{"compound": "IrNb4S8", "space_group": "P63/mmc", "method": "r²SCAN", "states at the Fermi level per eV per atom of its element (Ir 5d)": 0.40, "states at the Fermi level per eV per atom of its element (Nb 4d)": 0.41, "states at the Fermi level per eV per atom of its element (S 3p)": 0.095}
{"compound": "triclinic Ca(ClO4)2·4H2O", "space_group": "P-1", "observed": "density = 2.1 g/cm³", "method": "r2SCAN+rVV10", "energy above hull [meV/atom]": 30, "cohesive energy [eV/atom]": 3.45, "density [g/cm³]": 2.23}
{"compound": "monoclinic Y4GaPS2", "space_group": "P2/m", "method": "r²SCAN", "mean Bader charge (Y) [e]": 1.76, "mean Bader charge (Ga) [e]": -1.92, "mean Bader charge (P) [e]": -1.98, "mean Bader charge (S) [e]": -1.56}
{"compound": "Sc4Co2CuZn", "space_group": "R-3m", "method": "r²SCAN", "bulk modulus [GPa]": 90}
{"compound": "tetragonal Sr2Ir3AgSn4", "space_group": "P-4m2", "method": "r²SCAN", "states at the Fermi level per eV per atom of its element (Sr 4d)": 0.52, "states at the Fermi level per eV per atom of its element (Ir 5d)": 0.71, "states at the Fermi level per eV per atom of its element (Ag 4d)": 0.072, "states at the Fermi level per eV per atom of its element (Sn 5s)": 0.050, "states at the Fermi level per eV per atom of its element (Sn 5p)": 0.48}
{"compound": "Sr3RhIn3Sn2", "space_group": "P-62m", "method": "r²SCAN", "energy of formation [eV per atom]": -0.61}
{"compound": "LiMg2NpO6", "space_group": "R3", "method": "r2SCAN shifted to the HSE06 gap+SOC", "refractive index at long wavelengths": 2.05, "electronic permittivity": 4.20, "refractive index at 589 nm": 2.14, "birefringence at long wavelengths": 0.034, "birefringence at 589 nm": 0.052, "Abbe number": 11}
{"compound": "InGeO3", "space_group": "C2/c", "method": "r²SCAN", "calculated least direct gap slope with log volume [eV]": -1.42, "hydrostatic bulk modulus [GPa]": 97.3}
{"compound": "monoclinic TeSe4", "space_group": "Cc", "method": "r2SCAN+rVV10", "electron mass (at 10° from c) [m_e]": 0.73, "electron mass (at 10° from the normal to the bc plane) [m_e]": 2.9, "electron mass (along b) [m_e]": 2.9}
{"compound": "Sc5SbTe4", "space_group": "I4/m", "method": "r2SCAN+rVV10", "wavelength (dip in reflectance) [nm]": 720, "reflectance (dip in reflectance) [%]": 21}
{"compound": "hexagonal Li2Pt", "space_group": "P6/mmm", "method": "r²SCAN", "nearest neighbours (Li–Li) [Å]": 2.40, "nearest neighbours (Pt–Pt) [Å]": 2.66}
{"compound": "monoclinic CuIBr", "space_group": "P2_1/c", "method": "r2SCAN+U+rVV10", "interband ε2 (3 eV)": 0.76, "interband ε2 (5 eV)": 1.3}
{"compound": "trigonal Ba2Pd12As7", "space_group": "P-3", "method": "r²SCAN", "energy of formation [eV per atom]": -0.60}
{"compound": "rhombohedral Sc4AgGaAl2", "space_group": "R-3m", "method": "r²SCAN", "interband ε2 (3 eV)": 14, "interband ε2 (5 eV)": 7.3}
{"compound": "trigonal PbCdNiF6", "space_group": "P-31c", "method": "HSE", "calculated least direct gap [eV]": 5.45, "calculated band gap with spin-orbit coupling [eV]": 5.06}
{"compound": "orthorhombic Ca2Ga", "space_group": "Pnma", "method": "r²SCAN", "bulk modulus [GPa]": 31}